Computed values

Within r2SCAN50, SiGe3O8 (P-4) (-2.4% biaxial strain in the (001) plane) is found to have a calculated band gap of 10.11 eV.
Ga<sub>2</sub>Cu<sub>2</sub>SrBa (P-3m1) was studied in MACE-MPA-0 (machine-learned potential) (remark: without LO-TO splitting), where its highest zone-center phonon equals 154 cm⁻¹.